Compound, System, Functional, Remark, Result
baddeleyite-type HfO2, "oxygen–oxygen complex (O_{i}–O_{i}), charge +2, atom: Hf with 8 O at 2.05 to 2.29 Å, 2.3 Å from the defect", PBEsol ΔSCF on r2SCAN geometries, "such values missed their lab check, which had only other elements; the frozen core may make Hf's shifts 10 to 20% too large", Hf 4f core-level binding energy shift from the defect-free crystal 0.67 eV
monoclinic HfO2(001) on amorphous SiO2, Hf atom (bonded to 6 O at 2.03 to 2.25 Å and 1 H at 2.04 Å; bonded to the added H; 1.0 Å into the monoclinic HfO2 from the interface) at an O vacancy with added 2 H (charge 0; 0.3 Å into the amorphous SiO2 from the interface) in a stack, r2SCAN ΔSCF on HSE06 geometries, atoms' shifts narrowly missed their lab check; one small model of the interface; atoms move off their sites; the frozen core made Hf's shifts 21% too large in test molecules, Hf 4f binding energy shift with respect to the same atom without the defect -0.35 eV
TiN(001)/monoclinic HfO2(010)/TiN(001) capacitor with excess oxygen (7.5 atoms/nm²), Hf atom (bonded to 1 F at 2.02 Å and 5 O at 2.02 to 2.19 Å; bonded to the added F; 3.1 Å into the monoclinic HfO2(010) from the electrode's outer plane) at F on O's site (1.6 Å into the monoclinic HfO2(010) from the electrode's outer plane) in a stack, LAK ΔSCF on r2SCAN geometries, atoms' shifts narrowly missed their lab check; one small model of the interface; the shift's zero is unsure by a few tenths of an eV; the frozen core made Hf's shifts 21% too large in test molecules, Hf 4f CLS vs. the average BE 3–5.5 Å from the metal in defect-free m-HfO2(010) 0.24 eV